Calculated properties

1. C2H6AuO2PS2 (space group No. 2): HSE06 calculated minimum vertical gap between the valence and conduction bands 3.26 eV, bandgap calculated with spin–orbit coupling (SOC) 3.08 eV, calculated minimum direct band gap with spin-orbit coupling 3.08 eV
2. KLiN2H4S2O6 (space group P21): r2SCAN calculated minimum vertical gap between the valence and conduction bands 6.24 eV
3. Ba4SbAsI2 (space group No. 10): r2SCAN+rVV10 calculated minimum vertical gap between the valence and conduction bands 1.14 eV, bandgap calculated with spin–orbit coupling (SOC) 1.05 eV
4. KGeH2 (space group P1): r2SCAN calculated minimum vertical gap between the valence and conduction bands 2.28 eV
5. MgGa2TeSe6 (space group No. 15): HSE06 calculated minimum vertical gap between the valence and conduction bands 1.57 eV, bandgap calculated with spin–orbit coupling (SOC) 1.41 eV, calculated minimum direct band gap with spin-orbit coupling 1.52 eV
6. RbCoTc2O8 (space group No. 147): HSE06 calculated minimum vertical gap between the valence and conduction bands 0.18 eV
7. MgV2O6 (space group No. 15): HSE06 calculated minimum vertical gap between the valence and conduction bands 4.49 eV, bandgap calculated with spin–orbit coupling (SOC) 4.44 eV
8. Na4SnO4 (space group No. 63): HSE06 calculated minimum vertical gap between the valence and conduction bands 3.76 eV, bandgap calculated with spin–orbit coupling (SOC) 3.76 eV, calculated minimum direct band gap with spin-orbit coupling 3.76 eV